Simulation summary

According to hybrid DFT (HSE06), Cs₃ScSiS₅ (C2/m, no. 12) has a calculated bandgap energy of 3.33 eV.